Computed values

orthorhombic Ta3Mo5 in Pmmm, no. 47
functional: PET-MAD-S 1.6 (machine-learned potential)
heat of formation: -0.1 eV per atom